DFT results

| formula | case | functional | remark | ¹⁷O quadrupolar coupling constant C_Q [MHz] |
|---|---|---|---|---|
| low-density non-crystalline InGaZnO4 (mass density 4.75 g/cm³) | O atom (bonded to 1 Ga and 2 Zn at 1.80 to 1.96 Å), pristine, quenched model 2 | r²SCAN with semicore states | such values missed their lab check; a learned potential made the glass | 4.45 |